Compound & Functional & Remark & Reaction energy for separately adsorbed reactants and products [eV] \\
\hline
decomposition of CHNH* into HCN* and H* over Si/Ti-terminated TiSi$_2$(131) in the C54 phase (lattice constants ordered a < b < c) & r2SCAN+rVV10//rev-vdW-DF2 & not checked against measurements; the surface itself rearranges & 0.46 \\
surface step MoO(OH)F$_2$* + H* → MoOF$_2$* + H$_2$O* on the (110) face of molybdenum & RPBE//rev-vdW-DF2 & this method puts whole depositions too far uphill & 0.93 \\